DFT results

* gas-phase ion-pair formation e⁻ + InMe2(O2CH) → InMe2⁺ + O2CH⁻ + e⁻: B2GP-PLYP-D3(BJ)//ωB97X-D3(BJ) (remark: not checked against measurements) thermochemical threshold at 0 K 7.00 eV
* a-InGaZnO4 at a low density of 5.53 g/cm³, O atom (bonded to 2 Ga and 1 Zn; 3.37 Å from the defect) at an O vacancy (charge 0; the missing O was bonded to 1 In, 1 Ga and 1 Zn; nearest metals Ga at 1.5 Å, Zn at 1.7 Å, In at 2.1 Å, Ga at 2.8 Å and Ga at 3.3 Å): LAK on r2SCAN geometries (remark: such values missed their lab check; a learned potential made the glass) ¹⁷O quadrupole coupling constant (C_Q) -4.37 MHz
* CH2OH adsorbed on Si-terminated NbSi2(10-12): rev-vdW-DF2 (remark: this method missed its lab check) energy of formation from CH4(g), H2O(g) and H2(g) 0.64 eV
* pristine Si–O bond near the a-SiO2/a-InGaZnO4 interface (structural model 2), 2.1 Å into the amorphous SiO2 from interface 1, total charge 0, reaction: Si-O + a free H atom → Si• + H-O: r2SCAN meta-GGA (remark: one path at one site in one model; an end point may not be fully relaxed; a higher saddle may be missing; more than one step, with one saddle converged; the path dips below its end; only H's modes are counted; not checked against measurements) zero-point energy contribution to the forward reaction barrier for hydrogen (¹H) 0.060 eV, ΔZPE of the forward barrier for D 0.043 eV, ΔZPE of the reverse barrier with hydrogen -0.183 eV, zero-point energy correction to the reverse barrier for deuterium -0.130 eV, ΔE_ZPE (reaction, H) 0.244 eV, ZPE correction to ΔE_rxn with D in place of H 0.172 eV
* solid Cu(C8H15N2)2 (C8H15N2 has SMILES CC[N-]C(C)=CC(C)=NC), crystal of discrete molecules packed in P-1, 4 f.u. in the primitive cell: rev-vdW-DF2 (remark: this method missed its lab check on differences between like compounds; this functional's sublimation energies depend on the pseudopotentials) static-lattice sublimation energy 134.4 kJ/mol, heat of sublimation at 298 K (approximated as static energy − 2RT) 129.4 kJ/mol, E_coh (relative to isolated molecules at the in-crystal geometry) 137.3 kJ/mol, monomer relaxation energy E(optimized) − E(crystal geometry) -3.0 kJ/mol
* a-In–Ga–Zn–O with cation ratio In:Ga:Zn = 3:1:1, H atom (of a hydroxyl; nearest O at 0.973 and 2.11 Å; its O has Zn at 2.01 Å (which has 4 O), In at 2.13 Å (6 O), In at 2.63 Å (5 O)) at interstitial H (charge -1; as a hydroxyl; nearest metals In at 2.5 Å, Zn at 2.7 Å, In at 2.7 Å, In at 2.8 Å and In at 3.1 Å): r2SCAN meta-GGA (remark: such values missed their lab check, which had only other elements; a learned potential made the glass; it may ionize in a larger cell; metals trap two of the electrons, and in HSE06 such forms are almost never as stable as charge +1; includes a lasting rearrangement of the glass) electric quadrupole coupling constant C_Q of the ²H nucleus 0.276 MHz, quadrupole asymmetry parameter η 0.09
* 4H-SiC (P6_3mc, hexagonal), hydrogen–phosphorus complex (H_i–P_Si), h configuration on the Si sublattice, M(q = +1) = 1 μ_B, M(q = 0) = 0 μ_B, with the q = +1 state metastable: DD-r2SCAN (remark: one charge is never the lowest (negative U)) donor level (+1/0) above E_v 0.80 eV, donor level (+1/0) below E_c 2.71 eV
* Os (P6_3/mmc, hexagonal), silicon diffusing by the vacancy mechanism, occupying the Os lattice site, associated with a missing Os atom: r2SCAN meta-GGA (remark: not checked against measurements) migration energy in the (001) plane 2.59 eV, upper bound on the 3D migration barrier 2.63 eV, energy of the highest solute–vacancy exchange transition state above the lowest-energy solute–vacancy pair 0.41 eV, impurity–vacancy binding energy (positive if attractive) 0.52 eV
* otherwise clean Si(001)-2×1, with one Sb atom just under the site, reaction Cl* + H* → HCl(g) (recombinative desorption) at neighbouring atoms of two dimers in one row (Si-Cl and Si-H), 2.36 nm² cell: transition-state theory on RPBE//r2SCAN+rVV10 (remark: r2SCAN+rVV10 missed its lab check on barriers; the products lie above the transition state; the saddle may be that of another motion) log10(k/s⁻¹) at 400 °C -3.2, log10(k/s⁻¹) at 600 °C 0.7, log10(k/s⁻¹) at 800 °C 3.1, log10(k/s⁻¹) at 1000 °C 4.8
* one hydrogen atom introduced into the amorphous TaN structure, in one cell, at the highest saddle of the easiest endless path, with nearby atoms Ta 1.73, Ta 1.80, N 1.88 Å away, without zero-point energy: r2SCAN meta-GGA (remark: not checked against measurements; for H in metallic glasses such barriers are mostly above the measured ones; a learned potential made the glass) activation energy for permeation per atom relative to H2 gas 0.83 eV, diffusion barrier 1.14 eV
* SiCl2* dissociation to SiCl* + Cl* on the Ti5Si3(0001) surface exposing both Si and Ti: RPBE//rev-vdW-DF2 (remark: the program warned about an electronic state; its magnetic state may differ from rev-vdW-DF2's; the barrier may be too low, as DFT didn't follow the whole path; the saddle is mainly another motion than the bond's breaking) energy barrier for the surface reaction from the adsorbed initial state 0.44 eV
* amorphous SiO2 with 4.1 OH per nm², Mo(CO)6 adsorbed on a full inhibitor layer of trimethoxy(phenyl)silane (bound by SiPh(OMe)3 + H* → SiC8H11O2* + CH4O; 2.1 per nm²), less one molecule per cell,, 1.45 nm² cell, gas at 10 Pa: transition-state theory on ωB97M-V//r2SCAN+rVV10 (remark: not checked against measurements; one patch of a glass that a learned potential made; the reference layer relaxed to a lower form; the slab has a lower form; with estimated vibrations) log10 of the equilibrium site occupancy (fraction of sites) by the intact molecule at 250 °C, neglecting reactions -6.0
* polar orthorhombic HfO2 (Pca2_1, orthorhombic), substitutional fluorine on the oxygen site (FO), charge 0, spin 1/2, on the O site with 3 Hf at a mean 2.10 Å, about C1 symmetry, nucleus: Hf with 6 O at 2.06 to 2.38 Å and 1 F at 2.19 Å, with the most spin: HSE06 hybrid DFT (remark: hardly checked against measurements for such a metal; this charge is never the stable one; the electron may be partly the host's own; the orbital term is left out, and may be large; the isotropic part lacks core polarization) ¹⁷⁷Hf HFC principal value A_ii (lowest in magnitude) 3.08 MHz, intermediate-magnitude principal value of the ¹⁷⁷Hf hyperfine tensor -12.0 MHz, largest-magnitude principal value of the ¹⁷⁷Hf hyperfine tensor -21.4 MHz
* one Pd atom on free-standing monolayer 1H-MoTe2 with one Te vacancy in the upper face: rev-vdW-DF2 on r2SCAN+rVV10 geometries (remark: the same calculation in r2SCAN+rVV10 missed its lab check) −ΔE_ads at the most stable site, relative to the free atom 4.43 eV, ΔE_TS for atom permeation, referenced to the gas-phase atom -1.18 eV, energy relative to an adatom on the pristine sheet at its deepest site -1.90 eV, energy relative to an adatom on the pristine sheet at the transition state for passing through 1.35 eV
* romarchite (SnO), substitutional lithium on the tin site (LiSn): r2SCAN+rVV10 with HSE06 band edges + a hydrogenic model with r2SCAN's band mass (remark: an unsure finite-size correction; this method missed its lab check) acceptor level (0/-1) above E_v 0.11 eV, acceptor level (0/-1) below E_c 0.16 eV
* GaN (wurtzite), La content 33.3% of cation sites, (0001) layer biaxially strained by -2%, one Ga32La16N48 quasirandom cell, no configurational averaging: r2SCAN+rVV10 (remark: not checked against measurements) low-frequency dielectric constant for E ⊥ c, clamped cell 17.30, ε_33^S (static) 19.23
* amorphous phase of Y2Si2O7, reaction Si-O + H2O → Si-OH + H-O of one molecule with one Si-O bond, at one 1.62 Å bond of the attacked SiO4 unit, selected for low transition-state energy, the leaving O bound to 1 Si and 2 Y at 94° and 126° from the bond: r2SCAN+rVV10 (remark: barely checked against measurements; a learned potential made the glass; other bonds change too; probably about 0.2 eV too low, to judge by coupled cluster on molecules; the search is unsure in glasses with a metal; includes the molecule's move from another atom, where it may react more easily; the attacked bond doesn't fully break) activation barrier ΔE‡ referenced to the molecule's most stable precursor state at the bond 1.35 eV
* B4C (Cm, monoclinic), arsenic interstitial (As_i): HSE06 hybrid DFT (remark: a lower state may be missing; a charge may not be stable; the host's gap may be too narrow; the guest may have taken a host atom's site; this method missed its lab check) transition level (+3/+1) above E_v 0.24 eV, transition level (+3/+1) below E_c 3.56 eV
* 4H-SiC (P63mc) doped with 3.8×10²⁰ cm⁻³ Ge (0.781% of the C sublattice), periodically repeated neutral dopants, k site coordinated by 4 Si, r2SCAN lattice constants of the pristine host, site symmetry 3m, no SOC: TASK on r2SCAN geometries (remark: not checked against measurements; another form is close in energy, and other methods may prefer it; the valence band edge is ill-defined) energy shift upon doping of the lowest component of the split valence band maximum -0.071 eV, spectral weight carried by the lowest component of the split valence band maximum 75 %, ΔE on doping of the 2nd-lowest split VBM level 0.447 eV, spectral weight (SW) of the second lowest of the levels split from the top of the valence band 20 %
* solid C2H8Br2Si2 (SMILES Br[SiH2]CC[SiH2]Br), crystal type: molecular, space group: Pbca, formula units per cell: 4: PBE0-D4//rev-vdW-DF2 (remark: the same calculation in rev-vdW-DF2 missed its lab check on differences between like compounds) static-lattice sublimation energy 81.3 kJ/mol, latent heat of sublimation at 298 K 76.6 kJ/mol, van der Waals (D4) contribution to the static-lattice sublimation energy 80.8 kJ/mol
* one Cs atom on free-standing monolayer h-BN with a six-atom hole (one ring) whose 6 rim atoms each carry one H, at its landing site: r2SCAN+rVV10 Cs Bader charge 0.24 e, m_Hirshfeld(Cs) 0.69 Bohr magnetons, net magnetic moment (spin) 1 Bohr magnetons, minimum Cs–N distance 3.44 Å
* c-Si, antimony–carbon complex (SbSi–CSi), defect charge 0, point group C3v: r2SCAN meta-GGA ⟨d(C–Si)⟩ (defect C, 3 neighbors, 64-site cell, 1 k-point) 1.956 Å, net spin magnetic moment 1 Bohr magnetons
* clean (0001) facet of Ru, (benzene)(1,3-cyclohexadiene)ruthenium adsorbed on a full inhibitor layer of butanethiol (bound by BuSH → C4H9S* + ½ H2; 5.7 per nm²), 1.57 nm² periodic slab, gas held at 10 Pa: transition-state theory on rev-vdW-DF2//r2SCAN+rVV10 (remark: not checked against measurements; with estimated vibrations) log10 of the equilibrium site occupancy (fraction of sites) by the intact molecule at 250 °C, neglecting reactions -10.2
* amorphous Al2O3 with 7.2 OH per 100 Å² of surface, reaction Mo(CO)6 → Mo(CO)5* + CO at a full inhibitor layer of ethanethiol (bound by EtSH + OH* → C2H5S* + H2O; 4.5 per nm²), 1.11 nm² surface unit cell: optB88-vdW//r2SCAN+rVV10 (remark: not checked against measurements; from a constrained structure, not a true saddle; one patch of a glass that a learned potential made; the slab has a lower form) apparent activation energy relative to the separated reactants 2.15 eV, activation barrier from the adsorbed state 2.75 eV